{"formula": "the reaction HCl* → Cl* + H* on Rh(111) precovered with 6.0 N per nm²", "case": "1.01 nm² cell", "xc": "optB88-vdW//rev-vdW-DF2", "remark": "the same calculation in rev-vdW-DF2 missed its lab check on clean surfaces' barriers; the layer has a lower arrangement that the search missed; the layer rearranges into a lower form than its reference; any barrier to entering the layer is left out", "energy of the activated complex relative to the reactant in the gas phase [eV]": -0.46}
{"formula": "bare TiN(100)", "case": "reaction Mo(NtBu)2(NMe2)2 → Mo(NtBu)2(NMe2)* + NMe2* (Mo(NtBu)2(NMe2)2 = bis(tert-butylimido)bis(dimethylamido)molybdenum) at a full inhibitor layer of aniline (bound by aniline → C6H6N* + ½ H2; 4.5 per nm²), 1.78 nm² cell, gas at 10 Pa", "xc": "transition-state theory on rev-vdW-DF2//r2SCAN+rVV10", "remark": "not checked against measurements; from a constrained structure, not a true saddle; its electronic state is in doubt; the final products' energy is unknown; with estimated vibrations", "log10 of net reaction events per site per second at 150 °C, disregarding competing reactions": -68.9, "log10 of net reaction events per site per second at 250 °C, disregarding competing reactions": -57.1, "log10 of net reaction events per site per second at 350 °C, disregarding competing reactions": -49.1}
{"formula": "aluminum–cerium co-doped tetragonal HfO2 (P42/nmc), on 12.5% and 6.25% of cation sites respectively, with 3.12% of O sites vacant as compensation", "case": "fully relaxed, single Hf26Al4Ce2O62 SQS", "xc": "hybrid DFT (HSE06)", "remark": "not checked against measurements; the tetragonal cell is distorted, and is tetragonal only on average", "pseudocubic lattice parameter, shortest axis [Å]": 5.073, "intermediate axis length of the pseudocubic unit cell [Å]": 5.080, "maximum pseudocubic lattice parameter [Å]": 5.213}
{"formula": "wurtzite GaN", "case": "Ga-on-N antisite defect (Ga_N), μ_tot(q = +4) = 0 μB, μ_tot(q = +3) = 1 μB", "xc": "DFT (r2SCAN)", "remark": "one charge is never the lowest (negative U); such values missed their lab check", "Franck–Condon shift d_FC in charge state +4, from the geometry of charge state +3 [eV]": 0.62, "electron–phonon coupling strength (Huang–Rhys factor) in charge state +4, from the geometry of charge state +3": 21, "ħω_eff, charge state q = +4, along the +4/+3 configuration coordinate [meV]": 24, "Franck–Condon shift d_FC in charge state +3, from the geometry of charge state +4 [eV]": 0.67, "electron–phonon coupling strength (Huang–Rhys factor) in charge state +3, from the geometry of charge state +4": 21, "ħω_eff, charge state q = +3, along the +4/+3 configuration coordinate [meV]": 27}